Simulation summary

| formula | symmetry | system | functional | remark | result | experiment |
|---|---|---|---|---|---|---|
| K2IrMoO6 | #123 | - | r2SCAN | - | N(E) within ~0.2 eV of EF 0.236 states/eV per atom; spin polarisation in the vicinity of the Fermi level -14.03 %; maximum atom-resolved spin moment 0.419 μ_B | - |
| Pt6GaBi | P4/mmm | - | r2SCAN | - | N(E) within ~0.2 eV of EF 0.455 states/eV per atom | - |
| PbSnCdSe3 | #107 | pressure: 4 GPa | PBEsol | - | N(E) within ~0.2 eV of EF 0.090 states/eV per atom | - |
| LaCBr | - | 2D sheet | r2SCAN | - | N(E) within ~0.2 eV of EF 0.333 states/eV per atom | - |
| InGaBN3 | I4mm | - | r2SCAN | - | N(E) within ~0.2 eV of EF 0.114 states/eV per atom | - |
| TiWAl6 | #12 | -1.5% [010] uniaxial strain | WC | - | N(E) within ~0.2 eV of EF 0.216 states/eV per atom | - |
| ZnCd2SnO5 | P3m1 | - | rev-vdW-DF2 | doubtful | N(E) within ~0.2 eV of EF 0.211 states/eV per atom | - |
| hcp Ni | P63/mmc | +3% biaxial strain in the (0001) plane | PBE | - | N(E) within ~0.2 eV of EF 2.077 states/eV per atom; spin polarisation in the vicinity of the Fermi level -83.64 %; maximum atom-resolved spin moment 0.694 μ_B | unstrained Ni (fcc, Fm-3m): ordered moment 0.6 μB (for Ni, 0 K, neutron diffraction) |
| Ni2InSb | #4 | - | LDA | - | N(E) within ~0.2 eV of EF 0.475 states/eV per atom | - |
| Fe7Co | #71 | +0.5% biaxial strain parallel to (001) | PBEsol | - | N(E) within ~0.2 eV of EF 0.837 states/eV per atom; spin polarisation in the vicinity of the Fermi level 34.22 %; maximum atom-resolved spin moment 2.503 μ_B; energy relative to the unstrained structure 0.678 meV atom⁻¹; average in-plane stress (tensile positive) 1.946 GPa | - |
| WSi | #65 | - | PBE | - | N(E) within ~0.2 eV of EF 0.608 states/eV per atom; average band velocity magnitude at EF 7.811 10⁵ m/s | - |
| α-elemental iron | - | -1.2% [001] uniaxial strain | PBEsol | - | N(E) within ~0.2 eV of EF 0.948 states/eV per atom; average band velocity magnitude at EF 4.144 10⁵ m/s; spin polarisation in the vicinity of the Fermi level 44.80 %; maximum atom-resolved spin moment 2.093 μ_B; energy relative to the unstrained structure 1.205 meV atom⁻¹; uniaxial stress (tension positive) -2.759 GPa | unstrained Fe (Im-3m): ordered moment 2.2 μB (for Fe, polarized neutron diffraction) |
| Sn2SSe3 | #156 | at the lattice parameters of W2SSe3 | PBE+D3(BJ) | - | N(E) within ~0.2 eV of EF 0.519 states/eV per atom | - |
| SnSi3C2Ge2 | #6 | pressure: 20 GPa | PBEsol | - | N(E) within ~0.2 eV of EF 0.202 states/eV per atom | - |
| MgRh2Al | Fm-3m | - | LDA | - | N(E) within ~0.2 eV of EF 0.280 states/eV per atom; average band velocity magnitude at EF 8.299 10⁵ m/s | - |
| Si7C | P-43m | +3% uniaxial strain along [001], other dimensions held | LAK | - | N(E) within ~0.2 eV of EF 0.014 states/eV per atom | - |
| Au2PbP2 | #63 | - | r2SCAN+SOC | - | N(E) within ~0.2 eV of EF 0.294 states/eV per atom | - |
| Ag2CuSn | #31 | pressure: 10 GPa | LDA | - | N(E) within ~0.2 eV of EF 0.235 states/eV per atom | - |
| rock-salt zinc telluride | #225 | - | PBEsol | - | N(E) within ~0.2 eV of EF 0.492 states/eV per atom; average band velocity magnitude at EF 6.839 10⁵ m/s | - |
| SmAuSi | #129 | - | LDA | - | N(E) within ~0.2 eV of EF 2.034 states/eV per atom; spin polarisation in the vicinity of the Fermi level 65.10 %; maximum atom-resolved spin moment 6.004 μ_B | - |
| WNbC2 | #123 | - | PBEsol | - | N(E) within ~0.2 eV of EF 0.402 states/eV per atom; average band velocity magnitude at EF 8.158 10⁵ m/s; G_VRH 205.7 GPa; polycrystalline Young's modulus (Hill) 517.5 GPa; C11 599.0 GPa; C12 312.3 GPa | - |
| WMoN2Br2 | P-6m2 | - | r2SCAN | - | N(E) within ~0.2 eV of EF 0.734 states/eV per atom | - |
| Mn4N (tetramanganese nitride) | #221 | - | PBE | doubtful | N(E) within ~0.2 eV of EF 0.939 states/eV per atom; spin polarisation in the vicinity of the Fermi level 56.00 %; maximum atom-resolved spin moment 3.697 μ_B | ordered moment 3.53 μB (ε, for Mn, 300 K, corner site Mn I (0,0,0), neutron diffraction) |
| BaLaCu2O6 | #123 | - | r2SCAN | doubtful | N(E) within ~0.2 eV of EF 0.255 states/eV per atom | - |